r2SCAN predicts that Cᵢ migration in NbSi₂ (niobium silicide) in #180 (remark: not checked against measurements; by separate channels that join only at a higher energy) has a classical (001) in-plane migration barrier (no ZPE) of 1.10 eV and an Em in the (001) plane (incl. ZPE) of 1.09 eV.
r²SCAN+rVV10 on rescaled r²SCAN geometries gives He migration by the interstitial mechanism in Ru2Al3 in I4/mmm (remark: not checked against measurements; reaching this path from the most stable site may cost more) a classical (001) in-plane migration barrier (no ZPE) of 0.44 eV and an Em in the (001) plane (incl. r2SCAN ZPE) of 0.41 eV.
r²SCAN+rVV10 on rescaled r²SCAN geometries gives C migration by the interstitial mechanism in VSi2 in P6222 (remark: not checked against measurements; reaching this path from the most stable site may cost more; by separate channels that join only at a higher energy) a classical (001) in-plane migration barrier (no ZPE) of 1.19 eV and an Em in the (001) plane (incl. r2SCAN ZPE) of 1.18 eV.